First-principles data

compound & space group & system & experimental value & theory & remark & result \\
\hline
Rh$_{2}$CuSn & I4/mmm & - & - & HSE & - & DOS near E$_{F}$ (about ±0.4 eV) 0.284 states/eV per atom \\
Ti$_{3}$Al$_{5}$ & Fmm2 & - & - & r²SCAN & - & V/N 16 Å³ per atom \\
MoGe & Pm-3m & - & - & HSEsol & doubtful & Fermi-surface average of v$_{F}$ 5.201 10⁵ m/s \\
LaZn3 & Pmmn & - & - & vdW-DF-C09 & doubtful: it includes the strain energy of another functional's geometry & formation energy per atom -0.3 eV per atom \\
GaSi$_{5}$ & P-6m2 & - & - & GGA-PBEsol & - & formation energy per atom 0.3 eV per atom \\
TlCdCsF₄ & I4mm & using the CsMgTlF₄ cell parameters & - & r²SCAN & without LO-TO splitting & highest optical phonon frequency at Γ 623 cm⁻¹ \\
Mg$_{3}$SSe$_{2}$ & P3m1 & - & - & r2SCAN-L & - & orientationally averaged effective hole mass (harmonic average) 0.878 m₀ \\
YNiRh & P-6m2 & - & - & MACE-MPA-0 (machine-learned potential) & - & G$_{VRH}$ 39.99 GPa; polycrystalline Young's modulus (Hill) 107.9 GPa; single-crystal elastic constant C11 202.4 GPa; single-crystal elastic constant C12 132.4 GPa; single-crystal elastic constant C13 87.74 GPa; single-crystal elastic constant C33 121.0 GPa \\
Cs2Li4BiSb & Pmm2 & - & - & HSE & - & ρ$_{calc}$ 3.968 g/cm3; mean nearest-neighbour distance 3.015 Å; cell parameter a 4.847 Å; length of lattice vector b 7.595 Å; lattice parameter c 7.097 Å; mean distance between the bismuth site and the 6 closest atoms 2.860 Å \\
W$_{5}$Al & Cmmm & - & - & r²SCAN & - & direction-averaged ω$_{p}$ 3.697 eV; mean ρ$_{0}$ × λ over crystal directions 12.56 10⁻¹⁶ Ω m² \\
moganite (silica) & C2/c & - & SiO2 (amorphous): electronic permittivity 2.15 (high-frequency dielectric constant); SiO2 (cristobalite): refractive index 1.487 (at 589 nm) & r2SCAN+D3(BJ)-ATM & - & mean electronic dielectric constant ε$_{∞}$ 2.375; polarization-averaged long-wavelength refractive index 1.541 \\
AgAl$_{2}$AsSe$_{2}$ & I-4m2 & - & - & GGA-PBEsol & - & softest optical mode frequency at q = 0 (negative if unstable) 38.91 cm⁻¹ \\